Calculated properties

Compound	Symmetry	Method	Formation energy [eV/atom]
AlAuLi2	F-43m	r²SCAN	-0.5
Hg2P2O7·2H2O	P-1	r2SCAN+rVV10	-1.5
LiBaHS	P4/nmm	r²SCAN	-1.4
NiSrAsH2	P63/mmc	r²SCAN	-0.6
Co3BiLi2O8	R-3m	r2SCAN+U	-1.4